Computed values

Compound & Space group & System & Theory & Remark & Result \\
\hline
Ta₈Ge & I4/mmm & fixed Ta₈Sn cell & HISS & - & density of states within about 0.2 eV of the Fermi level 0.616 states/eV per atom \\
Ag6ZnGa & P-6m2 & at 9 GPa & r²SCAN+D3(BJ) & doubtful: the k-mesh, or the interpolation on it, may be too coarse & density of states within about 0.2 eV of the Fermi level 0.263 states/eV per atom \\
Al₃In₄AgBa₂ & P4̄m2 & - & HSE06 & doubtful & density of states within about 0.2 eV of the Fermi level 0.280 states/eV per atom \\
Zr2MoAg & P4/mmm & - & N12 & - & density of states within about 0.2 eV of the Fermi level 0.880 states/eV per atom; mean Fermi velocity 3.678 10⁵ m/s \\
MoTi₄GeSi₂ & Imm2 & (001) in-plane biaxial strain of +2.4% & LDA & - & density of states within about 0.2 eV of the Fermi level 0.642 states/eV per atom \\
VMnSe₃ & P2₁/m & (001) in-plane biaxial strain of +2.25% & LDA & - & density of states within about 0.2 eV of the Fermi level 0.757 states/eV per atom; largest spin moment on one atom 3.353 μB \\
AlVCu₂O₄ & P3̄m1 & - & PBEsol+SOC & - & density of states within about 0.2 eV of the Fermi level 0.323 states/eV per atom; largest spin moment on one atom 1.601 μB; largest orbital moment on one atom, in size 0.035 μB \\
AlMn₃V₂ & P4/mmm & - & PBEsol & - & density of states within about 0.2 eV of the Fermi level 0.810 states/eV per atom; spin polarisation near the Fermi level -76.16 %; largest spin moment on one atom 0.972 μB \\
AlIrBa₂ & R3m & - & SOGGA & - & density of states within about 0.2 eV of the Fermi level 0.967 states/eV per atom; mean Fermi velocity 2.353 10⁵ m/s \\
Sn₂Mn₃Se₂ & R3̄m & - & SCAN & doubtful: it relaxed to a cell whose proportions differ from the given one's by over 8% & density of states within about 0.2 eV of the Fermi level 0.409 states/eV per atom; spin polarisation near the Fermi level -41.18 %; largest spin moment on one atom 3.621 μB \\
V₆Ti₂Zr & C2/m & fixed ZrTi₂Nb₆ cell & HSE06 & - & density of states within about 0.2 eV of the Fermi level 0.798 states/eV per atom \\
YSc2Ga2N5 & I4/mmm & on the lattice of YSc2In2N5 & PBEsol & - & density of states within about 0.2 eV of the Fermi level 0.058 states/eV per atom \\
GdPd2Si2 & I4/mmm & -4.5% uniaxial strain along [001], other dimensions held & HSE03 & - & density of states within about 0.2 eV of the Fermi level 0.337 states/eV per atom; spin polarisation near the Fermi level -2.83 %; largest spin moment on one atom 7.096 μB \\
LaPdIn2Si & I4mm & - & HSE06 & - & density of states within about 0.2 eV of the Fermi level 0.216 states/eV per atom \\
Pd₂CaSiP & I4mm & +1% strain applied along the [100] axis & MS0 & - & density of states within about 0.2 eV of the Fermi level 0.414 states/eV per atom \\
Hf2VC2N & Imm2 & on the lattice of Hf2NbC2N & HSE06 & - & density of states within about 0.2 eV of the Fermi level 0.325 states/eV per atom \\